Relaxed structures from a DFT study of Re on Mg's site in MgZnO2 (Pmc21)

They can include metastable forms and reference structures, such as a clean host or a free molecule. Learned potentials proposed many of the starting structures, and made any amorphous part.

A periodic cell (Mg15O32ReZn16, charge +2, net moment 1 μB), relaxed in HSE06 with forces of up to 0.22 eV/Å left:
64
Lattice="-6.5291 5.614 5.1527 -6.5291 5.614 -5.1527 -6.5291 -5.614 5.1527" pbc="T T T"
Mg -6.526 4.548 -2.499
O -8.18 3.742 -1.972
O -4.872 3.742 -1.972
O -9.802 6.533 -1.954
Zn -11.43 3.848 -0.071
Zn -11.291 9.275 -0.079
Mg -9.746 0.95 -0.047
Mg -3.304 0.949 -0.047
Mg -6.526 0.976 -0.013
Zn -8.16 3.748 0.02
Zn -4.892 3.747 0.02
Mg -13.055 6.574 0.011
Mg -9.78 6.555 0.03
Re -13.051 0.869 0.365
O -11.443 1.88 0.57
O -8.164 1.871 0.588
O -4.887 1.87 0.588
O -13.056 4.686 0.61
O -9.805 4.677 0.597
O -6.526 4.753 0.576
O -11.416 7.476 0.592
O -13.059 10.262 0.599
Mg -9.79 -0.951 2.573
Mg -3.263 -0.951 2.573
Mg -6.527 -0.931 2.551
Zn -14.792 1.929 2.641
Zn -11.318 1.929 2.645
Zn -8.135 1.861 2.567
Zn -4.917 1.86 2.568
Mg -13.056 4.674 2.59
Mg -9.794 4.669 2.562
Mg -6.526 4.69 2.58
Zn -14.694 7.477 2.58
Zn -11.416 7.477 2.58
O -13.054 0.912 2.832
O -8.147 -1.865 3.131
O -4.906 -1.865 3.131
O -8.155 3.761 3.137
O -4.898 3.761 3.138
O -9.778 0.919 3.199
O -6.526 0.922 3.194
O -14.691 3.766 3.186
O -11.42 3.767 3.186
O -16.339 6.536 3.154
O -13.055 6.549 3.168
O -9.771 6.536 3.154
Mg -13.055 0.969 5.03
Zn -8.152 -1.77 5.083
Zn -8.293 3.661 5.073
Mg -9.801 0.939 5.183
Zn -14.673 3.761 5.184
Zn -11.439 3.762 5.184
O -8.136 -3.738 5.722
O -14.649 1.852 5.732
O -11.461 1.852 5.73
O -8.166 1.862 5.744
O -16.335 4.715 5.75
O -13.056 4.72 5.741
O -9.777 4.714 5.75
O -9.777 -0.938 5.75
Mg -9.787 -0.945 7.715
Zn -14.675 1.869 7.741
Zn -11.434 1.87 7.739
O -13.054 0.926 8.607

A periodic cell (Mg15O32ReZn16, charge +1, net moment 2 μB), relaxed in HSE06 with forces of up to 0.20 eV/Å left:
64
Lattice="-6.5291 5.614 5.1527 -6.5291 5.614 -5.1527 -6.5291 -5.614 5.1527" pbc="T T T"
Mg -9.785 4.672 -2.58
Mg -6.526 4.524 -2.414
O -8.201 3.721 -1.951
O -4.851 3.721 -1.95
O -9.764 6.551 -1.983
Zn -11.458 3.849 -0.056
Zn -11.286 9.288 -0.073
Mg -9.836 0.976 -0.026
Mg -6.527 0.987 -0.015
Mg -3.219 0.977 -0.026
Zn -8.184 3.737 0.035
Zn -4.867 3.738 0.036
Mg -13.055 6.618 0.001
Mg -9.755 6.567 0.004
Re -13.055 0.631 0.3
O -11.528 1.956 0.54
O -8.191 1.855 0.584
O -4.863 1.856 0.585
O -9.804 4.701 0.6
O -6.527 4.727 0.572
O -13.055 4.761 0.611
O -11.388 7.469 0.581
O -13.052 10.035 0.703
Mg -6.526 -0.914 2.543
Mg -9.796 -0.942 2.571
Zn -14.712 1.916 2.565
Zn -11.395 1.918 2.573
Zn -8.16 1.859 2.563
Zn -4.892 1.859 2.564
Mg -16.31 4.672 2.567
Mg -13.055 4.688 2.581
Mg -9.799 4.675 2.566
Mg -6.526 4.687 2.569
Zn -14.713 7.469 2.574
Zn -11.398 7.469 2.572
O -13.053 0.866 2.99
O -8.147 -1.832 3.125
O -4.906 -1.835 3.126
O -8.157 3.758 3.131
O -4.895 3.757 3.129
O -9.814 0.937 3.171
O -6.526 0.944 3.18
O -14.682 3.763 3.175
O -11.427 3.766 3.175
O -16.352 6.538 3.166
O -9.762 6.538 3.167
O -13.056 6.564 3.165
Zn -8.123 -1.762 5.095
Mg -13.056 0.968 5.059
Zn -8.296 3.674 5.081
Mg -9.825 0.952 5.157
Zn -14.668 3.761 5.17
Zn -11.441 3.764 5.169
O -8.055 -3.655 5.685
O -11.463 1.864 5.746
O -8.193 1.855 5.735
O -16.316 4.721 5.75
O -13.054 4.731 5.734
O -9.777 -0.912 5.754
O -14.648 1.863 5.751
O -9.793 4.722 5.752
Zn -14.664 1.887 7.761
Zn -11.449 1.885 7.755
O -13.057 0.919 8.546

A periodic cell (Mg15O32ReZn16, net moment 3 μB), relaxed in HSE06 with forces of up to 0.20 eV/Å left:
64
Lattice="-6.5291 5.614 5.1527 -6.5291 5.614 -5.1527 -6.5291 -5.614 5.1527" pbc="T T T"
Mg -6.476 4.645 -2.242
O -8.174 3.761 -1.954
O -9.8 6.535 -2.004
O -4.851 3.654 -1.838
Zn -11.303 9.325 -0.061
Mg -9.809 0.939 -0.021
Mg -6.539 0.947 -0.035
Mg -3.294 0.879 -0.041
Zn -11.486 3.757 -0.037
Mg -9.811 6.562 -0.024
Zn -8.213 3.72 0.052
Zn -4.856 3.719 0.114
O -11.455 1.886 0.526
O -8.174 1.83 0.557
O -4.89 1.818 0.599
O -13.094 4.74 0.57
O -9.847 4.703 0.556
O -6.542 4.69 0.607
O -11.438 7.493 0.572
O -12.19 -0.596 1.176
Mg -9.893 -0.964 2.497
Mg -6.565 -0.948 2.535
Zn -11.479 1.832 2.53
Zn -8.22 1.806 2.546
Mg -9.873 4.625 2.519
Mg -13.09 4.657 2.537
Zn -14.713 7.526 2.521
Mg -3.276 -0.968 2.556
Zn -14.697 1.842 2.568
Zn -4.928 1.838 2.569
Mg -6.61 4.623 2.602
Mg -16.322 4.674 2.587
Zn -11.466 7.468 2.573
O -8.262 3.685 3.011
O -8.214 -1.835 3.125
O -4.935 -1.84 3.141
O -14.702 3.714 3.103
O -11.488 3.718 3.13
O -4.919 3.753 3.128
O -13.106 6.527 3.138
O -9.846 6.488 3.146
O -9.86 0.884 3.167
O -6.56 0.912 3.166
O -16.336 6.549 3.158
O -13.107 0.96 3.28
Zn -8.15 3.928 5.035
Zn -8.168 -1.817 5.088
Mg -9.801 0.987 5.144
Mg -6.571 1.012 5.133
Zn -14.627 3.704 5.101
Zn -11.458 3.7 5.121
Re -6.652 -5.111 5.223
Mg -13.081 0.966 5.225
O -8.115 -3.791 5.617
O -8.181 1.989 5.684
O -16.199 4.667 5.672
O -13.056 4.691 5.72
O -9.764 -0.896 5.782
O -14.721 1.845 5.766
O -11.449 1.837 5.791
O -9.892 4.658 5.751
Zn -14.806 1.907 7.734
Zn -11.429 1.899 7.767
O -13.141 0.963 8.41

A periodic cell (Mg15O32ReZn16, charge -1, net moment 2 μB), relaxed in HSE06:
64
Lattice="-6.5291 5.614 5.1527 -6.5291 5.614 -5.1527 -6.5291 -5.614 5.1527" pbc="T T T"
Mg -6.516 4.658 -2.325
O -9.788 6.526 -2.008
O -8.188 3.743 -1.931
O -4.907 3.645 -1.829
Zn -11.413 9.38 -0.102
Mg -9.845 0.932 -0.013
Mg -6.548 0.931 -0.038
Mg -3.249 0.868 -0.037
Zn -11.484 3.806 -0.05
Mg -9.814 6.591 -0.026
Re -13.065 0.466 0.106
Zn -8.208 3.724 0.075
Zn -4.877 3.712 0.126
O -11.426 1.983 0.545
O -13.108 4.763 0.55
O -8.186 1.821 0.562
O -4.886 1.791 0.574
O -9.84 4.732 0.568
O -11.45 7.527 0.566
O -6.551 4.666 0.667
O -11.964 -0.427 1.275
Mg -9.972 -0.959 2.435
Mg -6.596 -0.951 2.529
Mg -3.273 -0.972 2.545
Zn -14.673 1.816 2.499
Zn -11.5 1.822 2.527
Zn -4.915 1.811 2.542
Mg -9.866 4.623 2.536
Mg -13.086 4.651 2.514
Zn -14.728 7.511 2.533
Zn -8.231 1.82 2.556
Mg -16.308 4.662 2.584
Zn -11.469 7.466 2.577
Mg -6.597 4.629 2.688
O -8.264 -1.817 3.104
O -4.946 -1.827 3.126
O -14.684 3.693 3.075
O -11.491 3.72 3.133
O -8.266 3.686 3.058
O -4.886 3.708 3.07
O -13.113 6.515 3.136
O -9.851 6.491 3.147
O -9.861 0.881 3.161
O -6.563 0.914 3.154
O -16.35 6.543 3.16
O -13.122 0.953 3.323
Zn -8.175 -1.845 5.078
Mg -9.809 0.971 5.137
Mg -6.578 1.029 5.123
Zn -14.621 3.676 5.072
Zn -11.457 3.691 5.122
Zn -8.071 3.945 5.127
Mg -13.087 0.933 5.263
O -8.11 -3.782 5.599
O -16.191 4.633 5.6
O -8.196 1.962 5.702
O -9.896 4.643 5.743
O -13.063 4.677 5.716
O -9.771 -0.906 5.774
O -14.72 1.84 5.781
O -11.45 1.83 5.793
Zn -14.788 1.904 7.759
Zn -11.457 1.891 7.779
O -13.136 0.969 8.384

A periodic cell (Mg15O32ReZn16, charge -3), relaxed in HSE06:
64
Lattice="-6.5291 5.614 5.1527 -6.5291 5.614 -5.1527 -6.5291 -5.614 5.1527" pbc="T T T"
Mg -6.532 4.713 -2.473
O -9.768 6.503 -2.02
O -8.178 3.732 -1.9
O -4.961 3.632 -1.843
Mg -3.215 0.849 -0.056
Zn -11.498 3.888 -0.093
Zn -11.588 9.465 -0.132
Mg -9.973 0.857 0.008
Mg -6.586 0.907 -0.05
Mg -9.809 6.614 -0.04
Zn -8.201 3.706 0.094
Zn -4.909 3.695 0.122
Re -12.921 0.427 0.212
O -11.517 2.075 0.443
O -4.905 1.748 0.529
O -8.251 1.774 0.55
O -13.129 4.81 0.532
O -11.452 7.531 0.541
O -9.839 4.747 0.565
O -6.56 4.627 0.729
O -11.645 -0.062 1.524
Mg -10.011 -0.933 2.422
Zn -14.61 1.745 2.411
Mg -6.613 -0.963 2.499
Mg -3.241 -0.982 2.521
Zn -11.498 1.77 2.529
Zn -4.887 1.772 2.502
Mg -13.082 4.628 2.49
Mg -9.85 4.614 2.537
Zn -11.484 7.468 2.545
Zn -8.226 1.827 2.555
Mg -16.308 4.628 2.6
Zn -14.724 7.508 2.551
Mg -6.568 4.644 2.781
O -4.863 3.638 2.982
O -14.666 3.656 3.04
O -8.254 3.682 3.036
O -8.287 -1.791 3.086
O -4.941 -1.799 3.086
O -6.553 0.898 3.127
O -11.482 3.695 3.108
O -13.114 6.485 3.133
O -9.878 6.482 3.129
O -9.797 0.899 3.238
O -16.335 6.523 3.161
O -13.143 0.965 3.443
Zn -14.634 3.62 5.038
Zn -8.201 -1.832 5.069
Mg -6.586 1.07 5.098
Zn -11.456 3.664 5.109
Mg -9.804 0.982 5.186
Zn -7.96 4.029 5.202
Mg -13.09 0.897 5.357
O -8.16 -3.721 5.561
O -16.197 4.549 5.568
O -8.196 1.955 5.732
O -13.078 4.65 5.688
O -9.915 4.632 5.731
O -9.803 -0.903 5.779
O -14.727 1.822 5.819
O -11.448 1.83 5.83
Zn -14.78 1.898 7.812
Zn -11.471 1.872 7.845
O -13.14 0.976 8.336

A periodic cell (Mg15O32ReZn16, charge +5), relaxed in HSE06 with forces of up to 0.34 eV/Å left:
64
Lattice="-6.5291 5.614 5.1527 -6.5291 5.614 -5.1527 -6.5291 -5.614 5.1527" pbc="T T T"
Mg -9.77 4.687 -2.567
Mg -6.528 4.569 -2.406
O -8.18 3.748 -1.967
O -4.876 3.748 -1.966
O -9.778 6.534 -1.952
Zn -11.423 3.99 -0.071
Zn -11.158 9.179 -0.075
Mg -9.659 0.904 -0.041
Mg -3.398 0.904 -0.041
Mg -6.528 0.993 0.025
Zn -8.172 3.723 0.015
Zn -4.884 3.723 0.015
Mg -9.798 6.525 0.024
Mg -13.057 6.6 0.025
Re -13.058 0.873 0.306
O -11.539 1.76 0.479
O -8.164 1.878 0.627
O -4.892 1.878 0.627
O -13.057 4.688 0.623
O -9.789 4.669 0.615
O -6.529 4.729 0.601
O -11.408 7.444 0.634
O -13.057 10.375 0.628
O -13.057 0.946 2.45
Mg -6.528 4.461 2.549
Mg -9.816 -0.927 2.586
Mg -6.528 -0.922 2.558
Zn -8.139 1.834 2.588
Zn -4.918 1.834 2.589
Mg -9.792 4.65 2.568
Mg -13.057 4.692 2.6
Zn -14.644 7.479 2.61
Zn -11.471 7.479 2.61
Zn -14.769 1.933 2.834
Zn -11.345 1.933 2.834
O -8.156 -1.848 3.166
O -4.9 -1.848 3.166
O -9.807 0.92 3.201
O -6.528 0.915 3.219
O -8.177 3.735 3.189
O -4.879 3.735 3.189
O -14.681 3.769 3.177
O -11.434 3.768 3.178
O -16.323 6.518 3.18
O -13.058 6.538 3.213
O -9.791 6.518 3.179
Zn -8.163 -1.623 5.081
Zn -8.428 3.566 5.077
Mg -9.787 0.911 5.177
Zn -14.65 3.819 5.165
Zn -11.465 3.819 5.166
Mg -13.057 0.977 5.377
O -8.048 -3.854 5.632
O -14.693 1.884 5.718
O -11.422 1.884 5.718
O -9.796 -0.945 5.767
O -8.177 1.83 5.786
O -16.322 4.709 5.775
O -13.057 4.731 5.764
O -9.793 4.709 5.775
Zn -15.002 2.044 7.623
Zn -11.111 2.044 7.622
Mg -9.794 -0.964 7.72
O -13.056 0.744 8.87

A periodic cell (Mg15O32ReZn16, charge -2, net moment 1 μB), relaxed in HSE06 with forces of up to 0.31 eV/Å left:
64
Lattice="-6.5291 5.614 5.1527 -6.5291 5.614 -5.1527 -6.5291 -5.614 5.1527" pbc="T T T"
Mg -6.549 4.694 -2.347
O -9.769 6.506 -2.017
O -8.197 3.732 -1.912
O -4.948 3.643 -1.821
Zn -11.49 9.456 -0.172
Mg -3.238 0.869 -0.051
Zn -11.487 3.83 -0.061
Mg -9.901 0.896 -0.025
Mg -6.57 0.92 -0.049
Mg -9.812 6.614 -0.034
Zn -8.209 3.719 0.09
Zn -4.892 3.702 0.139
Re -12.956 0.42 0.173
O -4.899 1.763 0.547
O -11.443 2.017 0.542
O -13.11 4.785 0.539
O -11.452 7.56 0.541
O -8.218 1.802 0.555
O -9.842 4.747 0.57
O -6.561 4.656 0.701
O -11.82 -0.284 1.421
Mg -10.01 -0.947 2.418
Zn -14.63 1.768 2.419
Mg -6.611 -0.96 2.514
Mg -3.268 -0.984 2.534
Zn -11.513 1.811 2.547
Zn -4.897 1.771 2.517
Mg -13.08 4.639 2.502
Mg -9.851 4.624 2.542
Zn -14.728 7.507 2.533
Zn -8.233 1.83 2.557
Mg -16.293 4.641 2.581
Zn -11.483 7.48 2.552
Mg -6.561 4.633 2.736
O -14.665 3.663 3.048
O -4.856 3.655 2.974
O -8.288 -1.79 3.087
O -4.952 -1.83 3.114
O -6.564 0.902 3.141
O -11.481 3.723 3.132
O -8.25 3.694 3.066
O -16.339 6.533 3.145
O -13.117 6.502 3.127
O -9.88 6.49 3.136
O -9.851 0.897 3.182
O -13.127 0.973 3.405
Zn -14.624 3.646 5.048
Zn -8.187 -1.842 5.065
Mg -6.574 1.049 5.109
Zn -11.447 3.685 5.125
Mg -9.814 0.976 5.152
Zn -8 3.957 5.176
Mg -13.095 0.928 5.326
O -8.127 -3.754 5.547
O -16.184 4.603 5.576
O -8.197 1.953 5.706
O -9.885 4.643 5.735
O -13.066 4.666 5.702
O -9.782 -0.898 5.769
O -14.728 1.838 5.811
O -11.449 1.833 5.821
Zn -14.796 1.91 7.801
Zn -11.483 1.856 7.824
O -13.169 0.966 8.39

A periodic cell (Mg15O32ReZn16, charge +1, net moment 4 μB), relaxed in HSE06 with forces of up to 0.15 eV/Å left:
64
Lattice="-6.5291 5.614 5.1527 -6.5291 5.614 -5.1527 -6.5291 -5.614 5.1527" pbc="T T T"
Mg -6.526 4.626 -2.458
O -8.177 3.743 -1.986
O -4.875 3.743 -1.986
O -9.766 6.546 -1.997
Zn -11.28 9.257 -0.07
Mg -9.815 0.979 -0.015
Mg -6.526 0.984 -0.012
Mg -3.237 0.979 -0.016
Zn -8.168 3.74 0.001
Zn -4.884 3.74 0.001
Zn -11.449 3.855 -0.043
Mg -9.763 6.558 -0.012
Re -13.056 0.691 0.262
O -11.541 1.942 0.562
O -8.184 1.861 0.576
O -4.868 1.861 0.577
O -13.055 4.749 0.61
O -9.793 4.694 0.593
O -6.526 4.681 0.587
O -11.394 7.446 0.585
O -13.055 10.049 0.602
Mg -9.795 -0.947 2.567
Mg -6.526 -0.929 2.551
Mg -3.257 -0.947 2.567
Zn -8.164 1.855 2.554
Zn -4.888 1.855 2.554
Mg -6.526 4.629 2.555
Mg -13.055 4.692 2.581
Mg -9.793 4.678 2.562
Zn -14.7 7.479 2.575
Zn -11.41 7.479 2.575
Zn -14.663 1.894 2.661
Zn -11.448 1.895 2.661
O -8.153 -1.837 3.145
O -4.899 -1.837 3.146
O -8.171 3.742 3.137
O -4.882 3.742 3.137
O -9.815 0.932 3.155
O -6.526 0.936 3.171
O -14.686 3.774 3.161
O -11.424 3.774 3.162
O -16.34 6.544 3.181
O -9.77 6.544 3.181
O -13.055 6.561 3.171
O -13.055 0.914 3.254
Zn -8.133 -1.759 5.109
Mg -9.818 0.944 5.141
Mg -6.526 0.993 5.145
Zn -8.302 3.644 5.083
Mg -13.055 0.965 5.226
Zn -14.674 3.774 5.155
Zn -11.437 3.775 5.155
O -8.041 -3.671 5.714
O -9.788 -0.919 5.745
O -8.188 1.832 5.737
O -14.694 1.892 5.742
O -11.417 1.893 5.742
O -16.331 4.727 5.747
O -13.056 4.728 5.739
O -9.779 4.727 5.747
Mg -9.788 -0.936 7.715
Zn -14.682 1.89 7.731
Zn -11.428 1.89 7.731
O -13.055 0.895 8.309

A periodic cell (Mg15O32ReZn16, charge +2, net moment 3 μB), relaxed in HSE06 with forces of up to 0.33 eV/Å left:
64
Lattice="-6.5291 5.614 5.1527 -6.5291 5.614 -5.1527 -6.5291 -5.614 5.1527" pbc="T T T"
Mg -9.788 4.66 -2.577
Mg -6.526 4.468 -2.525
O -8.191 3.725 -1.964
O -4.861 3.726 -1.964
O -9.774 6.537 -1.97
Zn -11.448 3.892 -0.06
Zn -11.277 9.263 -0.081
Mg -9.797 0.978 -0.024
Mg -6.526 0.987 -0.008
Mg -3.255 0.978 -0.024
Zn -8.172 3.742 0.024
Zn -4.88 3.742 0.024
Mg -13.055 6.618 0.013
Mg -9.761 6.563 0.017
Re -13.055 0.765 0.369
O -8.181 1.865 0.589
O -4.872 1.865 0.589
O -11.514 1.98 0.558
O -9.796 4.699 0.602
O -6.526 4.742 0.574
O -13.055 4.753 0.618
O -11.39 7.464 0.599
O -13.055 10.107 0.585
Mg -9.793 -0.954 2.575
Mg -6.526 -0.92 2.552
Zn -14.776 1.949 2.612
Zn -11.334 1.949 2.612
Zn -8.148 1.85 2.566
Zn -4.905 1.85 2.565
Mg -6.526 4.638 2.575
Mg -13.055 4.691 2.59
Mg -9.794 4.673 2.568
Zn -14.713 7.461 2.586
Zn -11.397 7.461 2.586
O -13.055 0.852 2.696
O -8.14 -1.859 3.131
O -4.912 -1.859 3.131
O -8.167 3.745 3.132
O -4.885 3.744 3.132
O -9.807 0.923 3.183
O -6.526 0.931 3.194
O -14.684 3.773 3.191
O -11.426 3.773 3.191
O -16.367 6.537 3.173
O -9.744 6.537 3.173
O -13.055 6.562 3.174
Mg -13.055 0.952 5.036
Zn -8.134 -1.722 5.093
Zn -8.304 3.649 5.072
Mg -9.82 0.949 5.17
Zn -14.672 3.774 5.188
Zn -11.439 3.775 5.188
O -8.067 -3.634 5.71
O -14.631 1.855 5.738
O -11.479 1.855 5.738
O -13.055 4.731 5.745
O -9.786 -0.915 5.755
O -8.192 1.85 5.752
O -16.335 4.729 5.754
O -9.775 4.729 5.754
Mg -9.787 -0.941 7.72
Zn -14.67 1.88 7.744
Zn -11.44 1.881 7.744
O -13.055 0.833 8.682

A periodic cell (Mg15O32ReZn16, charge +5), relaxed in DD-RSH-CAM with forces of up to 0.24 eV/Å left:
64
Lattice="-6.5291 5.614 5.1527 -6.5291 5.614 -5.1527 -6.5291 -5.614 5.1527" pbc="T T T"
Mg -9.757 4.706 -2.569
Mg -6.528 4.585 -2.422
O -8.168 3.759 -1.975
O -4.888 3.759 -1.975
O -9.764 6.539 -1.937
Zn -11.425 4.004 -0.078
Zn -11.155 9.182 -0.082
Mg -9.654 0.884 -0.047
Mg -3.402 0.885 -0.046
Mg -6.529 0.984 0.027
Zn -8.18 3.718 0.014
Zn -4.877 3.718 0.014
Mg -9.793 6.521 0.029
Mg -13.057 6.603 0.018
Re -13.056 0.869 0.304
O -11.559 1.745 0.471
O -8.168 1.865 0.615
O -4.889 1.865 0.615
O -13.057 4.701 0.62
O -9.789 4.674 0.616
O -6.528 4.702 0.628
O -11.404 7.442 0.622
O -13.058 10.381 0.62
O -13.057 0.953 2.417
Mg -9.829 -0.908 2.584
Mg -6.528 -0.913 2.557
Zn -8.153 1.82 2.582
Zn -4.903 1.82 2.582
Mg -6.528 4.42 2.56
Mg -13.057 4.699 2.594
Mg -9.793 4.662 2.562
Zn -14.635 7.479 2.602
Zn -11.479 7.48 2.602
Zn -14.761 1.94 2.821
Zn -11.354 1.94 2.821
O -8.17 -1.825 3.158
O -4.887 -1.824 3.158
O -9.821 0.925 3.215
O -6.528 0.92 3.217
O -8.188 3.725 3.178
O -4.869 3.724 3.178
O -14.681 3.776 3.179
O -11.434 3.777 3.178
O -16.307 6.523 3.185
O -13.057 6.536 3.221
O -9.808 6.524 3.186
Zn -8.161 -1.61 5.075
Zn -8.43 3.568 5.071
Mg -9.792 0.907 5.181
Zn -14.644 3.814 5.167
Zn -11.471 3.814 5.167
Mg -13.057 0.955 5.494
O -8.026 -3.87 5.623
O -14.693 1.88 5.731
O -11.421 1.88 5.731
O -9.796 -0.94 5.769
O -8.182 1.828 5.774
O -16.317 4.702 5.777
O -13.057 4.731 5.769
O -9.798 4.702 5.777
Zn -15.027 2.061 7.633
Zn -11.087 2.061 7.634
Mg -9.792 -0.953 7.716
O -13.057 0.723 8.893

A periodic cell (Mg15O32ReZn16, charge +2, net moment 1 μB), relaxed in DD-RSH-CAM with forces of up to 0.42 eV/Å left:
64
Lattice="-6.5291 5.614 5.1527 -6.5291 5.614 -5.1527 -6.5291 -5.614 5.1527" pbc="T T T"
Mg -6.526 4.561 -2.5
O -8.175 3.75 -1.979
O -4.877 3.75 -1.98
O -9.797 6.534 -1.955
Zn -11.427 3.848 -0.064
Zn -11.293 9.273 -0.075
Mg -9.742 0.94 -0.044
Mg -3.307 0.94 -0.044
Mg -6.526 0.968 -0.013
Zn -8.161 3.744 0.018
Zn -4.891 3.743 0.018
Mg -13.055 6.569 0.007
Mg -9.78 6.55 0.023
Re -13.049 0.873 0.353
O -11.449 1.872 0.563
O -8.164 1.863 0.583
O -4.887 1.862 0.583
O -13.056 4.69 0.608
O -9.801 4.682 0.6
O -6.526 4.746 0.584
O -11.415 7.468 0.587
O -13.06 10.276 0.598
Mg -9.791 -0.944 2.571
Mg -6.527 -0.925 2.554
Mg -3.261 -0.944 2.571
Zn -14.781 1.928 2.637
Zn -11.329 1.928 2.642
Zn -8.139 1.859 2.567
Zn -4.912 1.859 2.567
Mg -13.056 4.68 2.585
Mg -9.795 4.676 2.56
Mg -6.526 4.681 2.583
Zn -14.691 7.478 2.579
Zn -11.42 7.477 2.58
O -13.054 0.912 2.833
O -8.149 -1.855 3.134
O -4.903 -1.855 3.133
O -8.158 3.764 3.138
O -4.895 3.764 3.138
O -9.783 0.92 3.198
O -6.526 0.924 3.194
O -14.691 3.771 3.181
O -11.42 3.772 3.18
O -16.333 6.534 3.164
O -13.056 6.545 3.173
O -9.777 6.535 3.163
Zn -8.154 -1.771 5.09
Mg -13.055 0.96 5.063
Zn -8.292 3.659 5.077
Mg -9.801 0.935 5.176
Zn -14.671 3.761 5.181
Zn -11.441 3.761 5.181
O -8.13 -3.747 5.716
O -14.653 1.848 5.73
O -11.457 1.847 5.729
O -8.167 1.854 5.739
O -13.056 4.719 5.749
O -9.78 -0.933 5.753
O -16.334 4.713 5.752
O -9.78 4.712 5.752
Mg -9.787 -0.939 7.713
Zn -14.688 1.876 7.746
Zn -11.42 1.877 7.744
O -13.054 0.924 8.597

A periodic cell (Mg15O32ReZn16, charge +1, net moment 2 μB), relaxed in DD-RSH-CAM with forces of up to 0.23 eV/Å left:
64
Lattice="-6.5291 5.614 5.1527 -6.5291 5.614 -5.1527 -6.5291 -5.614 5.1527" pbc="T T T"
Mg -6.527 4.524 -2.462
O -8.195 3.728 -1.963
O -4.858 3.729 -1.964
O -9.77 6.547 -1.976
Zn -11.452 3.854 -0.05
Zn -11.296 9.281 -0.07
Mg -9.828 0.974 -0.022
Mg -6.527 0.972 -0.014
Mg -3.224 0.972 -0.021
Zn -8.18 3.736 0.028
Zn -4.872 3.735 0.027
Mg -13.054 6.609 0.001
Mg -9.757 6.558 0.004
Re -13.055 0.695 0.324
O -8.184 1.85 0.579
O -4.869 1.849 0.578
O -11.494 1.981 0.558
O -9.796 4.704 0.602
O -6.525 4.72 0.578
O -13.055 4.763 0.612
O -11.387 7.459 0.582
O -13.054 10.051 0.65
Mg -9.796 -0.938 2.568
Mg -6.525 -0.912 2.552
Mg -3.256 -0.937 2.568
Zn -14.725 1.926 2.576
Zn -11.387 1.926 2.579
Zn -8.16 1.857 2.561
Zn -4.893 1.856 2.56
Mg -13.056 4.691 2.578
Mg -9.797 4.682 2.565
Mg -6.526 4.669 2.57
Zn -14.708 7.466 2.577
Zn -11.401 7.466 2.577
O -13.056 0.864 2.96
O -8.148 -1.833 3.125
O -4.903 -1.832 3.126
O -8.164 3.756 3.13
O -4.888 3.755 3.129
O -9.811 0.933 3.176
O -6.527 0.943 3.184
O -14.685 3.775 3.179
O -11.426 3.777 3.181
O -16.349 6.541 3.175
O -9.759 6.541 3.175
O -13.054 6.557 3.173
Zn -8.129 -1.76 5.102
Mg -13.054 0.949 5.06
Zn -8.285 3.666 5.084
Mg -9.825 0.944 5.157
Zn -14.672 3.765 5.175
Zn -11.441 3.764 5.177
O -8.086 -3.634 5.708
O -8.194 1.844 5.734
O -14.646 1.857 5.738
O -11.464 1.856 5.742
O -13.057 4.726 5.748
O -9.786 -0.91 5.755
O -16.326 4.722 5.752
O -9.785 4.72 5.751
Mg -9.784 -0.931 7.718
Zn -14.659 1.879 7.761
Zn -11.449 1.88 7.764
O -13.056 0.889 8.538

A periodic cell (Mg15O32ReZn16, net moment 3 μB), relaxed in DD-RSH-CAM with forces of up to 0.21 eV/Å left:
64
Lattice="-6.5291 5.614 5.1527 -6.5291 5.614 -5.1527 -6.5291 -5.614 5.1527" pbc="T T T"
Mg -6.466 4.657 -2.271
O -8.164 3.772 -1.963
O -9.801 6.539 -1.996
O -4.85 3.671 -1.855
Mg -9.8 0.934 -0.019
Mg -6.541 0.937 -0.031
Mg -3.308 0.877 -0.043
Zn -8.206 3.721 0.047
Zn -11.475 3.753 -0.031
Mg -9.808 6.551 -0.022
Zn -11.274 9.313 -0.043
Zn -4.862 3.721 0.097
O -11.414 1.895 0.542
O -8.167 1.827 0.553
O -4.898 1.821 0.595
O -13.092 4.732 0.577
O -9.838 4.705 0.559
O -6.54 4.689 0.608
O -11.434 7.479 0.571
O -12.252 -0.623 1.126
Mg -9.869 -0.956 2.522
Mg -6.557 -0.941 2.542
Zn -11.468 1.835 2.532
Zn -8.218 1.806 2.541
Mg -9.875 4.634 2.512
Mg -13.089 4.667 2.539
Zn -14.711 7.525 2.534
Mg -3.277 -0.959 2.565
Zn -4.926 1.845 2.568
Zn -14.7 1.852 2.586
Mg -6.609 4.623 2.59
Mg -16.324 4.68 2.579
Zn -11.463 7.47 2.578
O -8.264 3.69 2.994
O -8.2 -1.838 3.13
O -4.931 -1.838 3.143
O -14.703 3.729 3.11
O -11.487 3.73 3.131
O -4.918 3.761 3.139
O -13.1 6.53 3.147
O -9.845 6.492 3.15
O -9.85 0.885 3.178
O -6.556 0.916 3.169
O -16.338 6.545 3.162
O -13.102 0.959 3.273
Zn -8.212 3.892 5.016
Zn -8.166 -1.823 5.096
Mg -9.808 0.975 5.149
Mg -6.566 0.995 5.132
Zn -14.635 3.717 5.113
Zn -11.465 3.703 5.126
Re -6.667 -5.094 5.197
Mg -13.081 0.957 5.215
O -8.134 -3.796 5.619
O -8.181 1.959 5.689
O -16.202 4.673 5.702
O -13.059 4.69 5.732
O -9.769 -0.902 5.781
O -14.719 1.845 5.753
O -11.455 1.835 5.786
O -9.905 4.667 5.763
Zn -14.799 1.904 7.726
Zn -11.429 1.899 7.764
O -13.144 0.962 8.396
